Formula	Space group	Theory	Bulk elastic modulus [GPa]
Pd$_{4}$Ag$_{2}$AlZn	P4/mmm	r²SCAN	146
Ag$_{2}$Cu$_{3}$	R$\bar{3}$m	PET-OMat-S (machine-learned potential)	114
Lu$_{5}$Ru$_{4}$In	P4/mmm	HSE06	105
Cd$_{2}$CoPtN	P4/mmm	HSE06	131
La$_{4}$In$_{2}$O	I4/mmm	GGA-PBEsol	57
ScPbIO6	P312	r²SCAN	96
ZrTi$_{2}$Si$_{3}$	I4/mmm	SevenNet-l3i5 (machine-learned potential)	117
La$_{2}$Rh$_{4}$CoAs$_{3}$	P$\bar{4}$m2	MACE-MPA-0 (machine-learned potential)	135
C$_{6}$H$_{5}$FN$_{2}$	P$\bar{1}$	rVV10	14
Nb$_{2}$V$_{2}$C$_{3}$	C2/m	GGA-PBEsol	240
MnCo$_{3}$Pt$_{2}$Ni$_{2}$	P$\bar{4}$m2	GGA-PBEsol	213
Pt$_{2}$Co$_{4}$Pd	R3m	MACE-MPA-0 (machine-learned potential)	206